Computed values

BEEF-vdW run on Zr6In2N (P4/mmm), +1% uniaxial strain along [110], other dimensions held finished: density of electronic states g(E) within roughly 0.2 eV on either side of the Fermi level = 1.032 states/eV per atom